| Crystal | Space group | System | Method | Remark | Surface formation energy [J m⁻²] |
|---|---|---|---|---|---|
| ordered LaAs$_{0.5}$Sb$_{0.5}$ (11-20) | P6$_3$/mmc | 6.6 Å film | WC | doubtful: it includes the strain energy of another functional's geometry | 1.06 |
| Co$_2$PtNi$_2$ (110) | I4/mmm | 3.6 Å film | HSE06 | doubtful: it includes the strain energy of another functional's geometry | 1.47 |
| AgF$_2$H (11-20) | R-3m | 9.2 Å film | WC | doubtful: it includes the strain energy of another functional's geometry | 0.18 |
| Ti$_4$Nb$_4$Zn (100) | I4/mmm | 14.0 Å film | r²SCAN+rVV10 | - | 2.42 |
| RuZn3 | I4/mmm | (100) surface, 5.6 Å film | r2SCAN | - | 1.86 |
| Ca3RhGa3Ge2 | P-62m | (10-10) surface, 5.9 Å film | r2SCAN | - | 1.07 |
| Ga$_5$N$_2$PAs$_2$ (11-20) | R3m | 3.6 Å film | r2SCAN | - | 0.26 |
| BaYPt$_2$P$_2$ (11-20) | P-3m1 | 8.2 Å film | WC | doubtful: it includes the strain energy of another functional's geometry | 1.32 |
| Ba$_2$MgAs$_2$ (100) | Cmc2$_1$ | 9.1 Å film | MACE-MPA-0 (machine-learned potential) | - | 0.70 |
| IrRh (010) | Pmmn | 11.4 Å film | r2SCAN | - | 2.93 |
| Nb$_5$Cr (010) | Cmmm | 13.4 Å film | PBEsol | - | 2.29 |
| Ta$_3$Al (010) | Cmcm | 9.5 Å film | HISS+SOC | doubtful: it includes the strain energy of another functional's geometry | 3.04 |